α-cristobalite SiO₂(101) slab terminated by 4.9 single Si–OH groups per nm² of surface, etch step (*O)3SiCl + HF(g) + H2O(g) → (*O)3SiF + HCl(g) + H2O(g) (HF replacing Cl, with H2O as the proton's relay), A_cell = 1.63 nm²; HSE06-D3(BJ)//r²SCAN+rVV10; calculated thin-slab energy gap before the reaction step, taking surface states into account 7.70 eV; E_HOMO (slab, before reaction, vs. vacuum) -9.13 eV; lowest unoccupied level of the slab relative to the vacuum level before reaction -1.43 eV; calculated thin-slab E_gap incl. surface states after reaction and desorption of any volatile product 7.66 eV; E_HOMO of the reacted slab (E_vac = 0, any gas product removed) -9.15 eV; lowest unoccupied eigenvalue of the reacted slab, referenced to the vacuum level, with no gas-phase products present -1.49 eV